- monoclinic P21/c HfO$_{2}$ with 6.25% cation-site Co doping and 3.12% of O sites vacant for charge compensation, 0 GPa, Hf$_{30}$Co$_{2}$O$_{62}$ quasirandom supercell, single configuration: DFT (PBEsol) (remark: not checked against measurements) mean optical permittivity 5.00
- reaction [Hg(H$_{2}$O)$_{6}$]²⁺ + NH$_{3}$ ⇌ [Hg(NH$_{3}$)(H$_{2}$O)$_{5}$]²⁺ + H$_{2}$O in aqueous solution: r²SCAN-D4/SMD//B3LYP-D4 with 12 explicit outer waters (remark: the same calculation in ωB97M-V/SMD missed its lab check; the method's mean absolute error on like measurements is 1.9 log units) log10 of the binding constant at 25 °C 9.2
- zinc-blende indium(III) phosphide, phosphorus on the indium site, charge 0, atom: P with 3 P at 2.24 Å, part of the defect: r2SCAN meta-GGA Bader charge of P (ground state) 0.00 e, change in the Bader charge of P (from the perfect crystal) 0.82 e
- low-k organosilicate glass (SiCOH) with a 1:1 CH3:Si ratio (Si$_{22}$C$_{22}$O$_{33}$H$_{66}$ supercell), reaction Si-CH3 + H2O → Si-OH + CH4 of one molecule with one Si-CH3 bond, a single 1.85 Å bond, picked for its low TS energy, between the attacked Si (bound to 2 O, 2 C) and the leaving C (bound to 3 H, 1 Si, angles to the bond 111°, 111°, 113°): r²SCAN on r²SCAN+rVV10 geometries (remark: the same calculation in r2SCAN+rVV10 missed its lab check on reaction energies; the glass is a bond-switching model) reaction energy (from the free gas and the empty glass, with the by-product removed to the gas, negative if favourable) -1.27 eV
- dangling bond of N3≡Ga• type near the GaN(1-100)/Si$_{3}$N$_{4}$ interface, 0.7 Å into the GaN from interface 1, total charge 0, reaction: Ga• + H2 → Ga-H + H: HISS (remark: one path at one site in one model; a doubtful saddle; no saddle lies above both ends; not checked against measurements) forward barrier 1.07 eV
- bare Ni(111) facet, reaction MoO2Cl2 → MoO2Cl* + Cl* (dissociative adsorption), 0.83 nm² surface cell: r²SCAN+rVV10 (remark: this method missed its lab check on barriers; no saddle was found; the barrier from the intact adsorbed state is unknown) activation barrier (from the start of the path) 0.00 eV
- amorphous In-Zn-O with In:Zn = 1:1, In atom (bonded to 6 O; 3.77 Å from the defect) at interstitial H (charge -1; as H on metal; nearest metals Zn at 1.7 Å, In at 1.8 Å, In at 3.1 Å, Zn at 3.1 Å and In at 3.3 Å): r2SCAN meta-GGA (remark: such values missed their lab check, which had only other elements; a learned potential made the glass; usually not the lowest form at this charge; includes a lasting rearrangement of the glass) quadrupole coupling C_Q of ¹¹⁵In 134 MHz, field-gradient asymmetry η 0.26
- gaseous SnMe(NH2), name: amido(methyl)tin: ωB97X-D3(BJ) Sn-C distance 2.180 Å, Sn-N distance 2.010 Å, C-Sn-N angle 93 degrees
- NbIr (space group Pmma, orthorhombic): r²SCAN + SOC (remark: not checked against measurements; the lattice has imaginary phonons at 295 K in one or more functionals) ballistic conductance per area (across the (111) plane) 0.969 ×10¹⁵ S/m², ballistic conductance per area (mean over all planes) 0.862 ×10¹⁵ S/m²
- cleavage of adsorbed Ta(CH$_{3}$O)$_{2}$N into adsorbed Ta(CH$_{3}$O)$_{2}$ and one N adatom on the N-terminated (10-11) face of epsilon-TaN: harmonic transition-state theory on r²SCAN+rVV10//rev-vdW-DF2 (remark: the same calculation in rev-vdW-DF2 missed its lab check on barriers) log10 of the forward rate constant in s⁻¹ (200 °C) -3.7, log10 of the forward rate constant in s⁻¹ (300 °C) -0.7, log10 of the forward rate constant in s⁻¹ (400 °C) 1.4, log10 of the backward rate constant in s⁻¹ (300 °C, per site at unit coverages) 8.9
- calcium- and zirconium-codoped wurtzite Al$_{0.75}$Sc$_{0.25}$N, with 2.08% and 2.08% of cation sites occupied, respectively, stress-free, single Al$_{34}$Sc$_{12}$ZrCaN$_{48}$ special quasirandom structure, collective polarization reversal through the hexagonal-BN-like intermediate: DFT-LDA (remark: not checked against measurements) switching barrier 77.7 meV per formula unit, energy of the reversed state relative to the start, with the dopants left in place 9.4 meV per formula unit, spontaneous polarization (half the charge switched along c) 113.6 μC/cm²
- free-standing HfO$_{2}$ slab (parent phase: non-polar orthorhombic Pbcn, orientation: (100), cation layers: 5), indices defined for lattice constants 4.9, 5.7, 5.2 Å, nothing adsorbed: r²SCAN+rVV10 (remark: not checked against measurements; the k-mesh can miss a band edge) ionisation energy (mean of both faces) 7.70 eV, electron affinity (mean of both faces) 3.20 eV, theoretical band gap (counting any surface states) 4.50 eV
- gas-phase ion-pair formation e⁻ + Ru(CO)3(tBu-dad) → Ru(CO)3⁻ + tBu-dad⁺ + e⁻, tBu-dad: 1,4-di-tert-butyl-1,4-diazabutadiene: r²SCAN-D4//ωB97X-D3(BJ) (remark: not checked against measurements) thermochemical threshold energy at 0 K 8.97 eV
- gaseous SbI, name: antimony monoiodide: CCSD(T)//ωB97X-D3(BJ) (remark: not checked against measurements; probably a little low, as the bonds to iodine come out too short) vertical electron affinity 1.50 eV, anion vertical detachment energy 1.64 eV
- diffusion of the Ni self-interstitial along the Σ5 (210)[001] symmetric tilt grain boundary in fluorite NiSi2: DFT (PBEsol) (remark: not checked against measurements; a path might leave an antisite behind) migration barrier (along [001]) 1.88 eV, migration barrier (along [1-20]) 1.88 eV, migration barrier in the easiest direction minus the bulk's 0.29 eV, migration barrier in the easiest direction minus the bulk's, plus the segregation energy -2.10 eV
- a-In–Ga–Zn–O with cation ratio In:Ga:Zn = 10:1:1, O atom (bonded to 4 In; 2.65 Å from the defect) at interstitial H (charge -1; as a hydroxyl; nearest metals Ga at 2.4 Å, In at 2.4 Å, Zn at 2.6 Å, In at 2.8 Å and In at 3.1 Å): r2SCAN meta-GGA (remark: such values missed their lab check; a learned potential made the glass; metals trap two of the electrons, and in HSE06 such forms are almost never as stable as charge +1; includes a lasting rearrangement of the glass) quadrupole coupling C_Q of ¹⁷O -3.17 MHz, field-gradient asymmetry η 0.26
- gas-phase reaction Al(CH3)2Cl → Al(CH3)2 + Cl: r²SCAN+rVV10//PBE0-D3(BJ) (remark: not checked against measurements) reaction enthalpy at 298 K 506.0 kJ/mol
- undercoordinated Si atom with three C neighbours near the interface of 4H-SiC/SiO$_{2}$ on the polar faces of the 4H-SiC, 0.8 Å into the 4H-SiC from interface 1, the Si face, (0001), of 4H-SiC against SiO2, total charge 0, reaction: Si• + HF → Si-F + H: HISS (remark: one path at one site in one model; the released atom ends up bonded, not free; not checked against measurements) reaction energy (final less initial state) -1.90 eV
- activated complex through which WOCl$_{4}$ and AlH$_{3}$ exchange ligands in the gas phase to form WH(O)Cl$_{3}$ and AlH$_{2}$Cl, singlet channel, step 2 out of 2: ωB97X-V magnitude of the imaginary frequency 142 cm-1, W-Al distance (additional bond between the two reactants) 3.18 Å, W-Al Mayer bond order (additional bond between the two reactants) 0.16, Cl-Al distance (additional bond between the two reactants) 3.01 Å, Cl-Al Mayer bond order (additional bond between the two reactants) 0.14, total Hirshfeld charge on the first reactant's atoms -0.04 e
- bilayer model 2 of a-SiO$_{2}$ on top of a-InGaZnO$_{4}$, Si atom (bonded to 3 O at 1.64 to 1.67 Å and 1 Si at 2.49 Å; 1.5 Å from the defect's centre; 5.5 Å into the amorphous SiO2 from the interface) at an O vacancy (charge 0; 4.4 Å into the amorphous SiO2 from the interface) in a stack: r²SCAN ΔSCF on HSE06 geometries (remark: atoms' shifts narrowly missed their lab check; one small model of the interface; the frozen core made Si's shifts 12% too large in test molecules) core-level Si 2p binding-energy shift (relative to the same atom without the defect) -0.81 eV
- B-substituted wurtzite GaN (8.33% cation-site substitution), (0001) film, +1% epitaxial strain, one Ga$_{44}$B$_{4}$N$_{48}$ SQS supercell: DFT-LDA (remark: not checked against measurements) electromechanical coupling kt² 1.7 %
- Cl solute atom in the Σ9 (221)/[1-10] symmetric tilt GB of face-centred cubic Cu, substitutional at a Cu site 1.0 Å from the GB plane, one solute per 0.77 nm²: r2SCAN meta-GGA (remark: this method missed its lab check) segregation energy from a substitutional site in bulk Cu (negative if bound) -0.61 eV
- a-In–Ga–Zn–O with cation ratio In:Ga:Zn = 1:3:2, Ga atom (bonded to 4 O at 1.79 to 1.90 Å), sample 7, generated by quenching, no defect introduced: r²SCAN with semicore states (remark: such values missed their lab check; a learned potential made the glass) quadrupole coupling C_Q of ⁷¹Ga -21.3 MHz
- Mo (110), bare, bis(acetylacetonato)dioxomolybdenum adsorbed on a full inhibitor layer of acetic acid (bound by AcOH → C2H3O* + O* + ½ H2; 3.9 per nm²), 1.54 nm² supercell: transition-state theory on rev-vdW-DF2//r²SCAN+rVV10 (remark: not checked against measurements; with estimated vibrations) Arrhenius activation energy of molecular desorption (250 °C) 2.41 eV, log10 of the rate constant of molecular desorption in s⁻¹ (150 °C) -6.5, log10 of the rate constant of molecular desorption in s⁻¹ (250 °C) -1.0, log10 of the rate constant of molecular desorption in s⁻¹ (350 °C) 2.7